DFT results

Compound; Symmetry; System; Method; Remark; Result
MnCr5; Cmmm; -; SevenNet-l3i5 (machine-learned potential); -; compression modulus 220 GPa
TiFe₄In; F4̄3m; under biaxial strain of +1.6% in the (111) plane; OFR2; doubtful; "average DOS within approximately ±0.2 eV of the Fermi level 0.625 states/eV per atom; spin polarization near E_F 10.81 %; maximum atom-resolved spin moment 1.934 μB"
ordered Ga₀.₅Al₀.₅Te₀.₃₇₅Se₀.₁₂₅S₀.₅; P3m1; -4.5% strain applied along the [112̄0] axis; r2SCAN+D3(BJ); doubtful; direction-averaged hole mass m_h (harmonic mean) 0.274 mₑ
TaFeNi₂; P4/mmm; -; r²SCAN; -; formation enthalpy -0.1 eV atom⁻¹
Ti2Cu2GeSiSb2; P-4m2; on the lattice of Zr2Cu2GeSiSb2; PBEsol; -; "average DOS within approximately ±0.2 eV of the Fermi level 0.371 states/eV per atom; polycrystalline shear modulus in the Voigt-Reuss-Hill approximation 36.14 GPa; Young's modulus (Voigt–Reuss–Hill average) 92.98 GPa; C11 127.3 GPa; C12 52.57 GPa; C13 56.10 GPa"
Ni₅InP; P4/mmm; -; r²SCAN; -; compression modulus 189 GPa
Sc₄GeTe₃; Pm3̄m; -; HSEsol; doubtful; average DOS within approximately ±0.2 eV of the Fermi level 0.310 states/eV per atom
SrTlO₆I; P312; -; MACE-MPA-0 (machine-learned potential); without LO-TO splitting; highest phonon wavenumber at q = 0 (without LO–TO splitting) 627 cm^-1
TiMo5Ge2; P-4m2; at 12 GPa; r²SCAN; -; average DOS within approximately ±0.2 eV of the Fermi level 0.421 states/eV per atom
ordered Ga₀.₅Al₁.₅NP; P3m1; -; PBEsol; -; atomic volume 15 A^3/atom
Mn₂Au₃; I4/mmm; -; optB88-vdW; -; "average DOS within approximately ±0.2 eV of the Fermi level 0.454 states/eV per atom; spin polarization near E_F -32.64 %; maximum atom-resolved spin moment 3.906 μB"
Ba3Fe2GeO9; P-3m1; -; SevenNet-l3i5 (machine-learned potential); -; "polycrystalline shear modulus in the Voigt-Reuss-Hill approximation 43.45 GPa; Young's modulus (Voigt–Reuss–Hill average) 116.1 GPa; C11 202.9 GPa; C12 87.96 GPa; C13 66.69 GPa; C33 215.8 GPa"